## D022 VAl₃ [#139], Mg_{Al} (site 1 of 2), 1 of 27 replaced
DFT-r2SCAN results
a-axis lattice constant: 3.757 angstrom
c: 8.256 angstrom
mean distance between the dopant and its 12 nearest neighbours: 2.772 angstrom
ΔV/V (per-atom volumes): 0.843 %

## Ga2Al2As3Sb [Cm]
DFT-PBEsol results
a-axis lattice constant: 7.086 angstrom
b: 4.103 angstrom
c: 13.61 angstrom
D_calc: 4.602 g/cm3
⟨dNN⟩: 2.478 angstrom
mean Sb–neighbor distance (4 nearest neighbors): 2.602 angstrom

## Sc₄Rh₂CoZn [#166]
DFT-r2SCAN results
a-axis lattice constant: 4.537 angstrom
c: 22.36 angstrom

## Na₂LiIrCl₆ [#146]
DFT-r2SCAN results
a-axis lattice constant: 6.446 angstrom
c: 19.76 angstrom

## Y₂Sc₃AlN₆ [#5], Hf_{Sc} (site 2 of 3), 1 of 9 replaced
DFT-r2SCAN results
a-axis lattice constant: 5.638 angstrom
b: 9.738 angstrom
c: 5.602 angstrom
mean distance between the dopant and its 6 nearest neighbours: 2.232 angstrom
ΔV/V (per-atom volumes): -0.059 %

## L21 Co₂MnGa, Mo_{Mn}, 1 of 8 replaced
DFT-r2SCAN results
a-axis lattice constant: 5.703 angstrom
mean distance between the dopant and its 8 nearest neighbours: 2.458 angstrom
ΔV/V (per-atom volumes): 1.361 %

## CsLiFeS₂ [#67], P_{S}, 1 of 12 replaced
DFT-r2SCAN results
a-axis lattice constant: 5.624 angstrom
b: 14.18 angstrom
c: 5.863 angstrom
mean distance between the dopant and its 4 nearest neighbours: 2.410 angstrom
ΔV/V (per-atom volumes): 0.100 %

## In₄P₃Sb [#1], Ge_{Sb}, 1 of 4 replaced
DFT-r2SCAN results
a-axis lattice constant: 4.211 angstrom
b: 7.427 angstrom
c: 7.450 angstrom
mean distance between the dopant and its 4 nearest neighbours: 2.607 angstrom
ΔV/V (per-atom volumes): -1.376 %